{"compound": "reaction Ni(tmeda)Cl2* → Ni(CH3N(CH2)CH2CH2N(CH3)CH3)Cl2* + H* on Ni/Si-terminated NiSi(111) precovered with 5.2 Cl per nm²", "system": "1.54 nm² cell, tmeda: tetramethylethylenediamine", "method": "RPBE//rev-vdW-DF2", "remark": "the layer rearranges into a higher form than its reference, and a lower one may exist; the search may have missed a lower arrangement of the layer; may be bound too weakly, as this method favours another spin", "energy of the transition state relative to the gas-phase reactant [eV]": 3.25}
{"compound": "reaction Cu(hfac)(cod)* → Cu(hfac)* + cod* on Al-terminated θ-CuAl2(001) precovered with 1.6 hfac per nm²", "system": "1.83 nm² cell, cod: 1,5-cyclooctadiene, hfac: hexafluoroacetylacetonate", "method": "r2SCAN+rVV10//rev-vdW-DF2", "remark": "the same calculation in rev-vdW-DF2 missed its lab check on clean surfaces' barriers; the barrier may be far too high, as the path may not begin at the reactant's lowest pose; the surface itself rearranges; the layer rearranges into a higher form than its reference, and a lower one may exist; further bonds break past the saddle", "energy of the transition state relative to the gas-phase reactant [eV]": -1.19}
{"compound": "hydrogen loss from adsorbed SiH2Cl2 (SiH2Cl2* → SiHCl2* + H*) on the Si-terminated C54-TiSi2(111) slab carrying 3.7 preadsorbed N(CH3)2/nm²", "system": "1.36 nm² surface supercell", "method": "optB88-vdW//rev-vdW-DF2", "remark": "the same calculation in rev-vdW-DF2 missed its lab check on clean surfaces' barriers; the layer rearranges into a higher form than its reference, and a lower one may exist; any barrier to entering the layer is left out", "energy of the transition state relative to the gas-phase reactant [eV]": 0.02}
{"compound": "reaction MoH2Cp2* → MoHCp2* + H* on Si-terminated tetragonal MoSi2(112) precovered with 3.6 N(CH3)2 per nm²", "system": "1.65 nm² surface supercell", "method": "RPBE//rev-vdW-DF2", "remark": "any barrier to entering the layer is left out", "energy of the transition state relative to the gas-phase reactant [eV]": 3.25}
{"compound": "cleavage of SiH3CH3* into SiH2CH3* + H* on a NbSi2(10-12) slab terminated by Si and pre-covered by 7.8 CH3 per nm²", "system": "1.53 nm² surface supercell", "method": "RPBE//rev-vdW-DF2", "remark": "the barrier may be far too high, as the path may not begin at the reactant's lowest pose; the surface itself rearranges; the layer rearranges into a higher form than its reference, and a lower one may exist; may include a further rebuilding of the surface; any barrier to entering the layer is left out", "energy of the transition state relative to the gas-phase reactant [eV]": 1.27}
{"compound": "reaction HCOOH* → HCO* + OH* on Ru(0001) precovered with 3.1 Me-amd per nm²", "system": "1.59 nm² cell, Me-amd: N,N'-dimethylacetamidinate", "method": "rev-vdW-DF2", "remark": "this method missed its lab check on clean surfaces' barriers; any barrier to entering the layer is left out", "energy of the transition state relative to the gas-phase reactant [eV]": 0.01}
{"compound": "the reaction MoO2(acac)2* → MoO2(acac)* + acac* on Mo(110) precovered with 24.0 B per nm²", "system": "1.75 nm² cell, acac: acetylacetonate", "method": "RPBE//rev-vdW-DF2", "remark": "the search may have missed a lower arrangement of the layer; the saddle is mainly another motion than the bond's breaking", "energy of the transition state relative to the gas-phase reactant [eV]": 0.21}
{"compound": "reaction SiH3N(CH3)2* → N(CH3)2* + SiH3* on Si-terminated CoSi2(111) precovered with 4.0 (Cp) per nm²", "system": "1.49 nm² surface supercell", "method": "rev-vdW-DF2", "remark": "this method missed its lab check on clean surfaces' barriers; the layer has a lower arrangement that the search missed; the barrier may be too high, as the path starts above the reactants' lowest state; the barrier may be too low, as DFT didn't follow the whole path", "energy of the transition state relative to the gas-phase reactant [eV]": 1.98}
{"compound": "reaction Ir(acac)(CO)2* → Ir(acac)(CO)* + CO* on Ir(111) precovered with 5.6 CO per nm²", "system": "1.61 nm² cell, acac: acetylacetonate", "method": "RPBE//rev-vdW-DF2", "energy of the transition state relative to the gas-phase reactant [eV]": 0.98, "energy of the transition state less that on the clean surface, both relative to the gas [eV]": 1.16}
{"compound": "elementary step Rh(CH2CHCH2)3* → Rh(CH2CHCH2)2* + CH2CHCH2* on Rh(111) at an H precoverage of 5.1 nm⁻²", "system": "1.57 nm² surface supercell", "method": "rev-vdW-DF2", "remark": "this method missed its lab check on clean surfaces' barriers; DFT didn't follow the whole path", "energy of the transition state relative to the gas-phase reactant [eV]": -2.34}
{"compound": "dissociation of adsorbed Ru(CO)5 into adsorbed Ru(CO)4 and CO on Al-terminated RuAl(100) with 16.1 preadsorbed H atoms per nm²", "system": "1.61 nm² surface supercell", "method": "r2SCAN+rVV10//rev-vdW-DF2", "remark": "the same calculation in rev-vdW-DF2 missed its lab check on clean surfaces' barriers; any barrier to entering the layer is left out", "energy of the transition state relative to the gas-phase reactant [eV]": -1.97}
{"compound": "dissociation of adsorbed SiHCl3 into adsorbed SiHCl2 and Cl on the Ta-covered, Si-terminated TaSi2(10-12) surface (17.7 Ta nm⁻²)", "system": "1.53 nm² surface supercell", "method": "rev-vdW-DF2", "remark": "this method missed its lab check on clean surfaces' barriers; the layer has a lower arrangement that the search missed; the saddle is mainly another motion than the bond's breaking; further bonds break past the saddle", "energy of the transition state relative to the gas-phase reactant [eV]": -0.89}